{"formula": "an isolated pair of neutral Mn and Te atoms", "case": "lowest electronic state found, classical scattering by the repulsive part of the potential, by centre-of-mass energy", "xc": "scalar-relativistic LDA", "remark": "not checked against measurements", "momentum transfer cross-section σmt at a collision energy of 100 eV [Å²]": 4.48, "momentum transfer cross-section σmt at a collision energy of 300 eV [Å²]": 2.81, "momentum transfer cross-section σmt at a collision energy of 1000 eV [Å²]": 1.48, "momentum transfer cross-section σmt at a collision energy of 3000 eV [Å²]": 0.780}
{"formula": "Hf(OMe)4 adsorbed on α-cristobalite SiO2(101) with 2.4 OSiMe3 and 2.4 OH per nm²", "case": "non-dissociative adsorption, θ = 0.61 nm⁻²", "xc": "r2SCAN+rVV10", "remark": "one of several forms of this termination", "q_ads (Bader, net) [e]": 0.02, "vacuum level shift ΔE_vac due to adsorption [eV]": -0.19}
{"formula": "bare m-HfO2(001) surface", "case": "ordered monolayer of the carboxylic acid C11H5F17O2 (R-COOH → RCOO* + H*, R = 1H,1H,2H,2H-perfluorodecyl, H* on a surface anion)", "xc": "BEEF-vdW on rev-vdW-DF2 geometries", "remark": "not checked against measurements; a small difference, which magnifies errors; at one density or more, includes a rearrangement of the surface", "differential reaction energy per molecule from 1.90 to 2.53 molecules/nm² (negative = favorable) [eV]": -2.3, "differential reaction energy per molecule from 2.53 to 3.79 molecules/nm² (negative = favorable) [eV]": -2.0}
{"formula": "a 3-atom Ag cluster on Ru(0001), with a full layer of H in fcc hollows", "case": "unreacted with the surface", "xc": "RPBE", "remark": "the same calculation in r2SCAN+rVV10 missed its lab check", "energy of the heaped or upright form less the flat-lying form [eV]": -0.27}
{"formula": "splitting of an adsorbed N2 molecule into 2 N adatoms on B-precovered Mo(110), B coverage 23.2 nm⁻²", "case": "cell cross-section 1.12 nm^2", "xc": "rev-vdW-DF2", "remark": "this method missed its lab check on clean surfaces' barriers", "ETS − EIS, with the adsorbed reactant as initial state [eV]": 0.18, "reverse Ea relative to isolated adsorbed products [eV]": 2.32, "transition-state energy relative to the gas-phase reactant [eV]": -0.33, "ΔΔE_TS (covered − clean, each vs. gas phase) [eV]": 0.66}
{"formula": "the transition state of the gas-phase silylation Ir(acac)(CO)2 + SiH4 → Ir(SiH3)(CO)2 + Hacac", "case": "singlet path, step 1 of 2; Hacac: acetylacetone (enol), acac: acetylacetonate", "xc": "ωB97X-D3(BJ)", "magnitude of the imaginary vibrational frequency [cm-1]": 189, "bond length d_Ir–H of the additional bond between the two reacting species [angstrom]": 1.88, "Mayer bond index of the additional Ir–H bond joining the two reactants": 0.24, "Hirshfeld charge of the first reactant fragment [e]": 0.03}
{"formula": "short-circuited W(110)/Hf0.5Zr0.5O2(001)/W(110) capacitor with a polar Pca2_1 film", "case": "8 cation planes thick, ordered alloy, bcc W strained to fit the film, abrupt single-domain model, polarization counted from cubic fluorite, with Ti in place of all the outermost cations at its top interface", "xc": "r2SCAN+rVV10", "remark": "not checked against measurements", "shift in the average of the top and bottom electron barriers on switching the polarization from down to up [eV]": -0.06, "energy per unit area for upward polarization relative to downward [J m-2]": -0.62, "top-electrode bias that makes the up and down polarization states degenerate, to first order [V]": 0.53}
{"formula": "gaseous PCl2(NHMe)", "xc": "PBE0-D3(BJ)", "shortest P-Cl distance, centre to ligand [angstrom]": 2.069, "longest P-Cl bond length, centre to ligand [angstrom]": 2.092, "P-N internuclear separation (center-ligand) [angstrom]": 1.654, "IAO atomic charge at the P center [e]": 0.81, "net atomic charge of the central phosphorus atom by Bader partitioning [e]": 1.81}
{"formula": "amorphous In-Zn oxide (In:Zn = 1:2)", "case": "In atom (neighbours O at 2.10, 2.16, 2.20 and 2.37 Å; nearest metal Zn at 2.94 Å; 1.84 Å from the defect) with the most spin in its sphere at an O vacancy (charge +1; the missing O was bonded to 2 In and 2 Zn; nearest metals In at 1.8 Å, Zn at 2.0 Å, In at 2.6 Å, Zn at 3.0 Å and Zn at 3.0 Å)", "xc": "HSE06 on r2SCAN geometries", "remark": "a learned potential made the glass; this form is never the stable one in HSE06", "Ns↑ − Ns↓ in the atom's PAW sphere [electrons]": 0.106, "p-projected spin density integrated over the atomic PAW sphere [electrons]": 0.078, "d-projected spin population within the atomic PAW sphere [electrons]": 0.009}
{"formula": "non-crystalline In–Ga–Zn oxide with [In]:[Ga]:[Zn] = 1:3:6", "case": "Zn atom (bonded to 4 O; to 5 O without the defect; 3.51 Å from the defect) at an O vacancy holding one H (charge -1; as H on metal; the missing O was bonded to 1 Ga and 3 Zn; nearest metals Zn at 1.4 Å, Zn at 1.4 Å, Zn at 1.6 Å, Zn at 3.4 Å and Zn at 3.4 Å)", "xc": "r2SCAN meta-GGA", "remark": "such values missed their lab check; a learned potential made the glass; metals trap two of the electrons, and in HSE06 such forms are almost never as stable as charge +1", "nuclear quadrupole coupling constant C_Q of ⁶⁷Zn [MHz]": -26.4, "asymmetry ηQ of the quadrupole coupling tensor": 0.70}
{"formula": "ZnO", "sg": "P63mc", "case": "wurtzite structure, in shear on (0001) along [2-1-10], other stresses relaxed", "xc": "r2SCAN meta-GGA", "true shear stress at a shear strain of 21% [GPa]": 6.54, "true shear stress at a shear strain of 24.5% [GPa]": 6.96, "true shear stress at a shear strain of 26.7% [GPa]": 7.05, "true shear stress at a shear strain of 28% [GPa]": 7.03, "true shear stress at a shear strain of 29.8% [GPa]": 6.87, "true shear stress at a shear strain of 31.5% [GPa]": 6.55}
{"formula": "regular Zn–O bond near the interface between amorphous InGaZn4O7 and amorphous Al2O3 on top of it", "case": "0.2 Å into the amorphous Al2O3 from interface 1, total charge 0, reaction: among the atoms of Zn-O + HF, a step that breaks Zn-O, O-H, O-Al, Al-O, Al-O, Al-O, Al-O and F-H and forms Ga-O, O-Al, O-Al, O-Al, Al-O, Al-F, Al-O, Al-O, Al-O, Al-F, Al-O and O-H", "xc": "RPBE", "remark": "one path at one site in one model; an end point may not be fully relaxed; the path dips below its start; the products have a lower arrangement; not checked against measurements", "energy of reaction (final minus initial state) [eV]": -0.45}